{"formula": "M-phase (P21/c) ZrO2 (010) film with 6 layers of metal ions and vacuum on both sides", "case": "with 1 × (3 O → 2 N) substitution on each surface per 27 Å² cell", "xc": "r2SCAN+rVV10", "remark": "not checked against measurements", "surface energy σ (mean of both faces, relative to the crystal and free NH3 and H2O at 0 K) [J/m²]": 5.16, "E_form referenced to monoclinic P21/c bulk and free molecular NH3 and H2O at 0 K [meV per cation]": 1436.9, "substitution energy relative to the bare film per 3 O replaced with 2 N, with NH3 as reactant and H2O as product (negative if favourable) [eV]": 5.942, "ionisation potential shift relative to the clean slab (measured from the bulk valence band maximum, averaged over the two faces) [eV]": -1.95}
{"formula": "a free-standing (201) film of 8 cation layers cut from antipolar orthorhombic (Pbca) HfO2", "case": "indexed on a 10.0 × 5.2 × 5.0 Å cell, with 3 H2O taken up on each face per 74 Å² cell", "xc": "r2SCAN on r2SCAN+rVV10 geometries", "remark": "the same calculation in r2SCAN+rVV10 missed its lab check", "surface energy σ (mean of both faces, relative to the crystal and free H2O at 0 K) [J/m²]": 0.54, "adsorption energy per H2O relative to the bare film (negative if favorable) [eV]": -1.830}
{"formula": "unsupported monoclinic θ-Al2O3(010) film (C2/m, 7 cation layers)", "case": "indexed with a = 11.8 Å, b = 2.9 Å, c = 5.6 Å, no adsorbates", "xc": "LDA on r2SCAN+rVV10 geometries", "remark": "not checked against measurements", "surface energy σ (mean of both faces) [J/m²]": 2.02, "formation energy relative to bulk α (corundum, R-3c) [meV per cation]": 706.2}
{"formula": "a free-standing (010) film of 6 cation layers cut from polar orthorhombic (Pca21) Hf0.5Zr0.5O2", "case": "polar axis c, Hf and Zr in alternate planes, with 2 H2O taken up on each face per 27 Å² cell", "xc": "HSE06 on r2SCAN+rVV10 geometries", "remark": "the same calculation in r2SCAN+rVV10 missed its lab check", "surface energy σ (mean of both faces, relative to the crystal and free H2O at 0 K) [J/m²]": -0.06}
{"formula": "isolated slab of 10 cation layers cut parallel to the (010) plane of β-Ga2O3 (space group C2/m)", "case": "indexing cell: 12.2 × 3.0 × 5.8 Å, in-plane lattice: relaxed, reference area: as cut, surfaces: bare", "xc": "LDA on r2SCAN+rVV10 geometries", "remark": "not checked against measurements", "surface energy σ (mean of both faces) [J/m²]": 1.56, "energy with respect to the bulk β phase (space group C2/m) [meV per cation]": 337.2, "absolute difference in E_vac between the top and bottom surfaces [eV]": 0.00}
{"formula": "free-standing brookite TiO2(111) slab with 4 cation layers", "case": "indexed with a = 9.2 Å, b = 5.4 Å, c = 5.1 Å, coverage of 4 H2O per 74 Å² on each surface", "xc": "r2SCAN+rVV10", "remark": "this method missed its lab check", "surface energy σ (mean of both faces, relative to the crystal and free H2O at 0 K) [J/m²]": 0.06, "adsorption energy per H2O relative to the bare film (negative if favorable) [eV]": -1.331}
{"formula": "a free-standing (101) film of 6 cation layers cut from rutile (P42/mnm) GeO2", "case": "2×1 cell, with 1 × (3 O replaced by 2 N) on each face per 46 Å² cell", "xc": "r2SCAN on r2SCAN+rVV10 geometries", "remark": "not checked against measurements", "surface energy σ (mean of both faces, relative to the crystal and free NH3 and H2O at 0 K) [J/m²]": 2.52, "relative energy with respect to bulk rutile (P42/mnm) and isolated NH3 and H2O molecules at 0 K [meV per cation]": 605.9, "substitution energy relative to the bare film per 3 O replaced with 2 N, with NH3 as reactant and H2O as product (negative if favourable) [eV]": 2.091, "absolute difference in E_vac between the top and bottom surfaces [eV]": 0.00}
{"formula": "free-standing SnO2(100) thin film (rutile, P42/mnm, 6 cation layers)", "case": "2×1 slab, both faces treated alike, 1 × (2 N substituting 3 O) per face, per 30 Å² cell", "xc": "r2SCAN+rVV10", "remark": "not checked against measurements", "surface energy σ (mean of both faces, relative to the crystal and free NH3 and H2O at 0 K) [J/m²]": 3.87, "relative energy with respect to bulk rutile (P42/mnm) and isolated NH3 and H2O molecules at 0 K [meV per cation]": 1222.8, "substitution energy relative to the bare film per 3 O replaced with 2 N, with NH3 as reactant and H2O as product (negative if favourable) [eV]": 4.147, "absolute difference in E_vac between the top and bottom surfaces [eV]": 0.00, "ionisation potential shift relative to the clean slab (measured from the bulk valence band maximum, averaged over the two faces) [eV]": -1.42}
{"formula": "Co", "sg": "Fm-3m", "case": "(7 -1 1) surface, unreconstructed, vicinal to (100)", "xc": "LDA on rescaled PBEsol geometries", "remark": "not checked against measurements", "surface energy σ [J/m²]": 3.33}
{"formula": "freestanding (100)-oriented cubic fluorite CeO2 (Fm-3m) film 4 cation layers thick", "case": "before adsorption", "xc": "LDA on r2SCAN+rVV10 geometries", "remark": "not checked against measurements", "surface energy σ (mean of both faces) [J/m²]": 1.89, "excess energy over bulk cubic fluorite (Fm-3m) [meV per cation]": 866.2, "absolute difference in E_vac between the top and bottom surfaces [eV]": 0.01}
{"formula": "Ni", "sg": "Fm-3m", "case": "(223) surface, unreconstructed, vicinal to (111)", "xc": "r2SCAN+rVV10 on rescaled PBEsol geometries", "remark": "not checked against measurements", "surface energy σ [J/m²]": 2.68, "measured": "Ni (fcc, Fm-3m): mean surface energy = 2.27 J/m² (best value, extrapolated to 0 K)"}